First-principles data

hydroxylated hexagonal La2O3(0001), with 10.0 OH per nm², surface O atom (bonded to H and La, and to Ta of the adsorbate; donating an H bond to O; 0.3 Å above the adsorbate-free surface's top heavy atom) beside the adsorbed product of the step O-Ta(NMe2)4* + H2O → O-Ta(NMe2)3(OH)* + HNMe2 (earlier: Ta(NMe2)5 binds at O-H and loses NMe2 as HNMe2), coverage 0.83 per nm²
functional: r²SCAN ΔSCF on r²SCAN+rVV10 geometries
remark: its lab check passed, but had no case like this; one of several forms of this termination; the surface is metastable, as it has a lower form; the substrate's O line converged slowly; the product may have lower forms
O 1s initial-state shift vs. the substrate line: 1.10 eV

clean Cu(111), O atom (bonded to C and Si) of intact adsorbed SiMe(OMe)3, adsorbed at a surface density of 1.14 × 10¹⁴ per cm²
functional: r²SCAN ΔSCF on r²SCAN+rVV10 geometries
remark: not checked against measurements
initial-state part of the O 1s shift (relative to O bonded to C and Si in gaseous SiMe(OMe)3, after adding the adsorbate-free surface's work function): 1.72 eV